Computed values

monoclinic Cu3 Pd1 Zn1 in C2/m by DFT-r2SCAN -> product of resistivity and electron mean free path along the least favourable axis 10.0 ×10⁻¹⁶ Ω m²
tetragonal In1 Pd9 Sb2 in P4/mmm by DFT-r2SCAN -> product of resistivity and electron mean free path along the least favourable axis 42.2 ×10⁻¹⁶ Ω m²
Hf3Mn2Co7 in R-3m by DFT-r2SCAN -> product of resistivity and electron mean free path along the least favourable axis 18.4 ×10⁻¹⁶ Ω m², transport spin polarization 37 %
monoclinic Au6 Ga1 Ge2 in C2/m by DFT-r2SCAN -> product of resistivity and electron mean free path along the least favourable axis 17.1 ×10⁻¹⁶ Ω m²
hexagonal C1 Hf2 Mg1 in P6_3/mmc by DFT-r2SCAN -> product of resistivity and electron mean free path along the least favourable axis 41.7 ×10⁻¹⁶ Ω m²
Pt4BiP in C2/m by DFT-r2SCAN -> product of resistivity and electron mean free path along the least favourable axis 28.6 ×10⁻¹⁶ Ω m²
Ba2Pd6InB in R-3m by DFT-r2SCAN -> product of resistivity and electron mean free path along the least favourable axis 24.7 ×10⁻¹⁶ Ω m²
tetragonal In1 La2 Pt4 Si3 in P-4m2 by DFT-r2SCAN -> product of resistivity and electron mean free path along the least favourable axis 56.2 ×10⁻¹⁶ Ω m²
tetragonal Ag1 Pd6 Pt1 in P4/mmm by DFT-r2SCAN -> product of resistivity and electron mean free path along the least favourable axis 11.9 ×10⁻¹⁶ Ω m², transport spin polarization 14 %
La2Pd2Al3 in C2/m by DFT-r2SCAN -> product of resistivity and electron mean free path along the least favourable axis 20.7 ×10⁻¹⁶ Ω m²
trigonal Au1 In2 Te4 in P3m1 by r2SCAN+rVV10 -> product of resistivity and electron mean free path along the least favourable axis 466 ×10⁻¹⁶ Ω m²
monoclinic Mo3 Ta1 W8 in C2/m by DFT-r2SCAN -> product of resistivity and electron mean free path along the least favourable axis 10.3 ×10⁻¹⁶ Ω m²
orthorhombic Ba1 Ga3 Pt2 in Cmcm by DFT-r2SCAN -> product of resistivity and electron mean free path along the least favourable axis 27.1 ×10⁻¹⁶ Ω m²
orthorhombic Ir2 Rh1 Ti3 in Cmmm by DFT-r2SCAN -> product of resistivity and electron mean free path along the least favourable axis 10.2 ×10⁻¹⁶ Ω m²
orthorhombic B4 Ti3 Zn1 in Pmmm by DFT-r2SCAN -> product of resistivity and electron mean free path along the least favourable axis 44.6 ×10⁻¹⁶ Ω m²
orthorhombic Ir1 Rh5 in Cmmm by DFT-r2SCAN -> product of resistivity and electron mean free path along the least favourable axis 4.73 ×10⁻¹⁶ Ω m²
La2NiPdSb2 in P-6m2 by DFT-r2SCAN -> product of resistivity and electron mean free path along the least favourable axis 203 ×10⁻¹⁶ Ω m²
hexagonal Cu2 Hf1 in P6/mmm by DFT-r2SCAN -> product of resistivity and electron mean free path along the least favourable axis 14.4 ×10⁻¹⁶ Ω m²
LaRh4B in P6/mmm by DFT-r2SCAN -> product of resistivity and electron mean free path along the least favourable axis 14.5 ×10⁻¹⁶ Ω m²
orthorhombic Cu6 Ga6 Sn1 in Immm by DFT-r2SCAN -> product of resistivity and electron mean free path along the least favourable axis 10.8 ×10⁻¹⁶ Ω m²
tetragonal Cu1 Ni1 S2 in I-42d by DFT-r2SCAN -> product of resistivity and electron mean free path along the least favourable axis 34.0 ×10⁻¹⁶ Ω m²
tetragonal Ca1 In1 O1 Sr2 in P4/mmm by r2SCAN+rVV10 -> product of resistivity and electron mean free path along the least favourable axis 43.4 ×10⁻¹⁶ Ω m²
tetragonal P1 Se2 Sn3 in I4/mmm by r2SCAN+rVV10 -> product of resistivity and electron mean free path along the least favourable axis 56.7 ×10⁻¹⁶ Ω m²
tetragonal Mg1 Mn4 S8 Zn1 in I-4m2 by DFT-r2SCAN -> product of resistivity and electron mean free path along the least favourable axis 58.0 ×10⁻¹⁶ Ω m²
orthorhombic Ca1 Ru2 Si2 in Fddd by DFT-r2SCAN -> product of resistivity and electron mean free path along the least favourable axis 124 ×10⁻¹⁶ Ω m²
CaSc3Pt4 in P4/mmm by DFT-r2SCAN -> product of resistivity and electron mean free path along the least favourable axis 9.51 ×10⁻¹⁶ Ω m²
rhombohedral C4 Nb1 Zr3 in R-3m by DFT-r2SCAN -> product of resistivity and electron mean free path along the least favourable axis 19.3 ×10⁻¹⁶ Ω m²
monoclinic Ca1 La3 Te6 Y2 in C2/m by r2SCAN+rVV10 -> product of resistivity and electron mean free path along the least favourable axis 23.7 ×10⁻¹⁶ Ω m²
Zr4GeTe4 in C2/m by r2SCAN+rVV10 -> product of resistivity and electron mean free path along the least favourable axis 105 ×10⁻¹⁶ Ω m²
orthorhombic Cr1 Cu1 Mn1 S4 in Imma by DFT-r2SCAN -> product of resistivity and electron mean free path along the least favourable axis 103 ×10⁻¹⁶ Ω m², transport spin polarization 99 %
monoclinic As1 Pt2 in C2/m by DFT-r2SCAN -> product of resistivity and electron mean free path along the least favourable axis 16.5 ×10⁻¹⁶ Ω m²
rhombohedral Ca3 Ni8 Sn1 in R3m by DFT-r2SCAN -> product of resistivity and electron mean free path along the least favourable axis 25.5 ×10⁻¹⁶ Ω m², transport spin polarization -2 %